Formula & Case & Method & Remark & Result \\
\hline
amorphous In-Ga-Zn-O (In:Ga:Zn = 2:2:1) & H atom (neighbours Zn at 1.91 Å (which has 4 O), In at 1.93 Å (5 O), In at 2.08 Å (6 O); nearest O at 2.45 and 2.46 Å) at interstitial H (charge -1; as H on metal; nearest metals Zn at 1.9 Å, In at 1.9 Å, In at 2.1 Å, In at 3.2 Å and In at 3.3 Å) & LAK on r²SCAN geometries & such values missed their lab check, which had only other elements; a learned potential made the glass; usually not the lowest form at this charge & quadrupolar coupling C_Q(²H) -0.034 MHz; η (EFG) 0.83 \\
gas-phase reaction Ge(NEt2)2 → Ge(NHEt)(NEt2) + C2H4 & - & ωB97M(2)//PBE0-D3(BJ) & not checked against measurements & enthalpy of activation at 298 K (one step) 267.6 kJ mol⁻¹ \\
amorphous In-Ga-Zn-O (In:Ga:Zn = 4:1:1) & O atom (bonded to 3 In and 1 Zn; to 2 In and 1 Zn without the defect; 3.82 Å from the defect) at an O vacancy holding one H (charge -1; as H on metal; the missing O was bonded to 3 In and 1 Zn; nearest metals Zn at 1.6 Å, In at 2.1 Å, In at 2.2 Å, In at 3.6 Å and In at 3.7 Å) & LAK on r²SCAN geometries & such values missed their lab check; a learned potential made the glass; it may ionize in a larger cell; metals trap two of the electrons, and in HSE06 such forms are almost never as stable as charge +1; includes a lasting rearrangement of the glass & nuclear quadrupole coupling constant C_Q of ¹⁷O -2.04 MHz \\
ClF3/Si(100)-(2×1) with OH and H on opposite ends of each dimer and every OH on the same side of the row & coverage 0.85 per nm², intact & r²SCAN+rVV10 & not checked against measurements; at best metastable, as a reacted form is lower in r2SCAN+rVV10 & adsorption energy E_ads (negative = exothermic) -0.73 eV \\